{"formula": "alpha-quartz O2Si", "case": "K-Hf pair (K_i–Hf_Si), charge +1", "xc": "r2SCAN meta-GGA", "Bader charge of O (one atom 1.0 Å from the defect's centre) [e]": -1.48, "Bader charge of Si (one atom 2.4 Å from the defect's centre) [e]": 3.22, "Bader charge of O (one atom 2.7 Å from the defect's centre) [e]": -1.43, "Bader charge of O (one atom 2.9 Å from the defect's centre) [e]": -1.62, "Bader charge of O (one atom 3.0 Å from the defect's centre) [e]": -1.63, "Bader charge of O (mean over 2 atoms 3.1 Å from the defect's centre) [e]": -1.62}
{"formula": "HfO2/SiO2 on Si0.75Ge0.25(001) strained to Si", "case": "O atom (bonded to 3 Si at 1.78 to 1.90 Å; 2.3 Å from the defect's centre; 1.8 Å into the amorphous SiO2 from the Si0.75Ge0.25/SiO2 interface at the channel's upper face) at a Si dangling bond (backed by one Ge, one O and one Si) with added O (charge +1; 0.2 Å into the Si0.75Ge0.25 from the Si0.75Ge0.25/SiO2 interface at the channel's upper face) in a stack", "xc": "r²SCAN ΔSCF on HSE06 geometries", "remark": "atoms' shifts narrowly missed their lab check; one small model of the interface; the alloy is an ordered stand-in; the defect has rebonded away from its first site", "core-level O 1s binding-energy shift (relative to the same atom without the defect) [eV]": 1.76}
{"formula": "CO2* on Si-terminated HfSi(210) (cell axes b < c < a)", "xc": "rev-vdW-DF2", "shortest bond from adsorbate O to surface Hf [Å]": 2.18, "shortest bond from adsorbate C to surface Hf [Å]": 2.29, "longest O-C bond length within the adsorbate [Å]": 1.27}
{"formula": "the reaction Ni(iPr-dad)2* → Ni(CH3CH(CH3)NCHCHNC(CH3)CH3)(iPr-dad)* + H* on Al/Ni-terminated NiAl(110) precovered with 7.3 CH3 per nm²", "case": "1.64 nm² cell, iPr-dad: 1,4-diisopropyl-1,4-diazabutadiene", "xc": "harmonic transition-state theory on RPBE//rev-vdW-DF2", "remark": "the barrier may be too high, as the path starts above the reactants' lowest state; may be too fast, as any rise to the separated fragments isn't counted; the reactant is unbound in this method, so this means little", "log10 of the forward rate constant in s⁻¹ (200 °C)": -12.9, "log10 of the forward rate constant in s⁻¹ (300 °C)": -8.5, "log10 of the forward rate constant in s⁻¹ (400 °C)": -5.5}
{"formula": "cubic CeO2", "case": "Sc incorporated on the Ce sublattice (Sc_Ce), net spin 1 μB at charge 0 and 0 μB at charge -1", "xc": "r2SCAN meta-GGA", "remark": "from an extrapolated curve; such values missed their lab check", "relaxation energy (charge 0, from the geometry of charge -1) [eV]": 0.68, "Huang Rhys factor (charge 0, from the geometry of charge -1)": 21}
{"formula": "GeO2 glass", "case": "one N2 molecule, at one cell's bottleneck, in a ring of 11 Ge and 11 O atoms, centred 1.72 Å from the nearest atom of the undisturbed glass, closest contact N to O 2.57 Å", "xc": "r²SCAN on r²SCAN+rVV10 geometries", "remark": "not checked against measurements; a learned potential made the glass; the top is approximate, as no saddle converged", "barrier to permeation (highest point of the easiest path through the glass, relative to the free gas) [eV]": 1.59, "barrier to diffusion (highest point of the easiest path through the glass, relative to the lowest site) [eV]": 1.58}
{"formula": "wurtzite AlN", "sg": "P63mc", "case": "Au on Al's site, charge +1, spin 3/2, about C3v symmetry", "xc": "r²SCAN on HSE06 geometries", "net spin on all the Al atoms [electrons]": 0.08, "net spin on all the Au atoms [electrons]": 0.81, "net spin on all the N atoms [electrons]": 2.11}
{"formula": "single Ti adatom on monolayer h-BN under 3% of biaxial tension", "xc": "GGA-PBEsol", "remark": "the same calculation in r2SCAN+rVV10 missed its lab check on barriers; a closer site of lower spin may have been missed", "hopping diffusion barrier in the easiest direction [eV]": 0.310}
{"formula": "a single Ir adatom on Ag(111) under 1.5% of biaxial tension", "xc": "r²SCAN+rVV10", "remark": "functionals disagree on its spin", "distance to the nearest Ag atom (at its lowest site) [Å]": 2.62, "height above the clean surface's outermost atom (at its lowest site) [Å]": 1.89, "Bader charge (at its lowest site) [e]": -0.25, "magnitude of its Hirshfeld spin moment (at its lowest site) [μB]": 1.68, "energy in the hcp hollow less that in the fcc hollow [eV]": 0.009}
{"formula": "γ-InSe:Cd (R3m) with 3.12% of In replaced by Cd (5.3 × 10^20 cm^-3)", "case": "bulk layered crystal, periodic array of neutral dopants, site beside 3 Se and 1 In (in its layer's lower half, along z), at the undoped r2SCAN+rVV10 lattice, site symmetry 3m, no spin-orbit coupling", "xc": "r²SCAN on r²SCAN+rVV10 geometries", "remark": "the same calculation in HSE06 missed its lab check; another form is close in energy, and other methods may prefer it", "rise of the absorption edge (undoped host with as many holes in rigid bands) [eV]": 0.611, "optical effective mass (undoped host with as many holes in rigid bands) [m_e]": 0.548, "unscreened plasma energy (undoped host with as many holes in rigid bands) [eV]": 1.16}
{"formula": "gaseous SeMe(tBu)", "case": "name: (tert-butyl)(methyl)selenium", "xc": "PBE0-D3(BJ)//ωB97X-D3(BJ)", "vertical ionization energy [eV]": 7.92}
{"formula": "amorphous oxide with a metal composition of In:Ga:Zn = 3:2:1", "case": "O atom (bonded to 3 In and 1 Zn; 3.49 Å from the defect) at an O vacancy holding two H (charge 0; as two H on metals; the missing O was bonded to 3 In and 1 Ga; nearest metals In at 2.1 Å, Ga at 2.2 Å, In at 2.4 Å, In at 2.4 Å and Ga at 3.7 Å)", "xc": "r2SCAN meta-GGA", "remark": "not checked against measurements; a learned potential made the glass; with the core hole its sign may differ", "initial-state O 1s binding-energy shift (relative to its element's mean in the defect-free film) [eV]": -0.44, "initial-state O 1s binding-energy shift (relative to the same atom without the defect) [eV]": 0.02}
{"formula": "GaAs", "sg": "F-43m", "case": "P on Ga's site at the Ga core of the 90° Shockley partial, Burgers vector 1/6⟨112⟩, line along ⟨110⟩, glide plane (111), core structure: glide set, with the double-period reconstruction, one defect per 16.0 Å of line", "xc": "HSE06 on r²SCAN geometries", "remark": "not checked against measurements", "most stable charge state (at the core, Fermi level at mid-gap) [e]": 2, "most stable charge state (in the bulk, Fermi level at mid-gap) [e]": 2, "transition level above the bulk valence band (+2/+1, in the bulk) [eV]": 0.74, "transition level above the bulk valence band (+1/0, in the bulk) [eV]": 0.89}
{"formula": "hexagonal La2O3", "sg": "P-3m1", "case": "Hf on La's site next to interstitial H, charge -1, spin 1/2, about Cs symmetry, nucleus: La with 7 O at 2.32 to 2.79 Å, 3.86 Å from the atom with the most spin, mean of 2 alike", "xc": "DD-PBE0 on HSE06 geometries", "remark": "a lower, rearranged state exists; the cell is far too small for this state", "net spin on the atom (in its Voronoi cell) [electrons]": 0.005}
{"formula": "(0001) surface of β-Si3N4 with 6.0 F/nm² and 6.0 NH/nm²", "case": "C atom (in C11H13Hf; bonded to 3 H and Hf) of reacted HfCp2Me2 (split into C11H13FHf (with F from the slab, with no bond to the surface) and CH3 (on Si)), coverage 0.67 per nm²", "xc": "r²SCAN ΔSCF on r²SCAN+rVV10 geometries", "remark": "its lab check passed, but had no case like this; other products may be lower", "core-level C 1s binding energy (from the vacuum level of the adsorbate-free surface, calibrated to one measured line) [eV]": 288.39}
{"formula": "amorphous oxide with a metal composition of In:Ga:Zn = 2:2:1", "case": "hydroxyl's O at interstitial H (charge +1)", "xc": "r²SCAN with a full core hole", "remark": "such values missed their lab check; a learned potential made the glass; some sites include a lasting rearrangement of the glass", "shift of the onset of the O K-edge absorption (relative to the same atom without the defect, mean over 33 sites) [eV]": 1.82, "shift of the onset of the O K-edge absorption (relative to the same atom without the defect, lowest of 33 sites) [eV]": 1.01, "shift of the onset of the O K-edge absorption (relative to the same atom without the defect, highest of 33 sites) [eV]": 2.59, "scatter (1σ) of the shift of the onset of the O K-edge absorption (over 33 sites) [eV]": 0.44, "shift of the onset of the O K-edge absorption (relative to the same atom without the defect, mean over the 3 sites where it's bonded to 2 Ga) [eV]": 1.79}
{"formula": "H3O⁺-mediated Si–N hydrolysis in the SiN_x cluster model Si(OH)3-NHSiH3 in aqueous acid", "case": "6 further explicit waters, etchant at 1 mol/L, associative path", "xc": "ωB97M-V/SMD//B3LYP-D4", "remark": "this method missed its lab check", "Gibbs energy of the reactant complex relative to the separated reactants (25 °C) [kJ/mol]": 14.5, "Gibbs energy of the first transition state relative to the separated reactants (Si-O forms, 25 °C) [kJ/mol]": 34.4, "Gibbs energy of the intermediate relative to the separated reactants (adduct, 25 °C) [kJ/mol]": 14.0, "Gibbs energy of the second transition state relative to the separated reactants (Si-N breaks and H transfer, 25 °C) [kJ/mol]": 32.2, "Gibbs energy of the product complex relative to the separated reactants (25 °C) [kJ/mol]": -39.0}
{"formula": "amorphous InGaZnO4 of low density (5.24 g/cm³)", "case": "O atom (neighbours Ga at 1.84 Å (which has 4 O), Zn at 2.05 Å (5 O), In at 2.07 Å (3 O); 3.35 Å from the defect) at an O vacancy with one H 2.5 Å away (charge 0; as H on metal; the missing O was bonded to 1 In, 1 Ga and 1 Zn; the metals nearest to the vacant site are In at 2.0 Å, Zn at 2.2 Å, In at 2.6 Å, Ga at 3.1 Å and Zn at 3.1 Å)", "xc": "LAK on r²SCAN geometries", "remark": "not checked against measurements; a learned potential made the glass; this form is never the stable one in HSE06", "isotropic ¹⁷O hyperfine coupling [MHz]": -41.0, "principal ¹⁷O hyperfine value (smallest in size) [MHz]": -31.7, "principal ¹⁷O hyperfine value (middle in size) [MHz]": -32.2, "principal ¹⁷O hyperfine value (largest in size) [MHz]": -59.2}
{"formula": "V on Ru's site in amorphous Ru50Zr50", "case": "mean over sites", "xc": "r2SCAN meta-GGA", "remark": "not checked against measurements; a learned potential made the glass; some hops end in hardly any well; sites were chosen for an easy hop of the host's atom", "barrier to hop into a neighbouring Ru vacancy [eV]": 1.13}
{"formula": "the reaction Rh(EtCp)(cod)* → Rh(cyclo[C(CHCH3)CHCHCHCH])(cod)* + H* on Rh(100)", "case": "cod: 1,5-cyclooctadiene", "xc": "harmonic transition-state theory on optB88-vdW//rev-vdW-DF2", "remark": "the same calculation in rev-vdW-DF2 missed its lab check on barriers; an adsorbate's ring lies on the surface, and has nearly left its metal", "log10 of the backward rate constant in s⁻¹ (300 °C, per site at unit coverages)": -6.3}
{"formula": "amorphous In-Ga-O with In:Ga = 3:1", "case": "O atom (bonded to 1 In and 2 Ga at 1.84 to 2.12 Å), defect-free, quenched sample 8", "xc": "r²SCAN with semicore states", "remark": "such values missed their lab check; a learned potential made the glass", "quadrupole coupling C_Q of ¹⁷O [MHz]": -5.61}
{"formula": "4H-CSi", "case": "C-Mg pair (C_i–Mg_Si), 4H polytype, charge -2, on the Si site with 4 C at 1.88 to 1.89 Å and the C site with 4 Si at 1.88 to 1.90 Å, atom: C with 1 C at 1.34 Å, 2 Si at 1.77 to 1.85 Å and 1 Mg at 2.17 Å, part of the defect", "xc": "r²SCAN ΔSCF", "remark": "such values missed their lab check", "core-level C 1s binding-energy shift (relative to the mean over C's sites in the perfect crystal) [eV]": -1.31, "initial-state part of the C 1s shift (relative to the mean over C's sites in the perfect crystal) [eV]": -1.13, "final-state (screening) part of the C 1s shift (relative to the mean over C's sites in the perfect crystal) [eV]": -0.18}
{"formula": "reaction Pt(CH3)2(CO)2* + H* → Pt(CH3)(CO)2* + CH4* on Si-terminated PtSi(011) (axes b < a < c) precovered with 2.5 H per nm²", "case": "1.58 nm² cell", "xc": "harmonic transition-state theory on r²SCAN+rVV10//rev-vdW-DF2", "remark": "the same calculation in rev-vdW-DF2 missed its lab check on clean surfaces' barriers; it may split as it lands; may be too fast, as any rise to the separated fragments isn't counted", "log10 of the forward rate constant in s⁻¹ (200 °C, per site at unit coverages)": 0.3, "log10 of the forward rate constant in s⁻¹ (300 °C, per site at unit coverages)": 2.5, "log10 of the forward rate constant in s⁻¹ (400 °C, per site at unit coverages)": 4.1}
{"formula": "zinc-blende Si0.5Ge0.5", "case": "vacancy-C pair (V_Ge–C_Si), an ordered alloy, net spin 0 μB at charge 0 and 1 μB at charge -1", "xc": "HSE06 hybrid DFT", "remark": "the same atoms are lower as another defect; the spin is unsure; may be a broken-symmetry spin state; such values missed their lab check", "emission width at 0 K (electron capture at charge 0) [eV]": 0.06, "emission width at 0 K (hole capture at charge -1) [eV]": 0.04}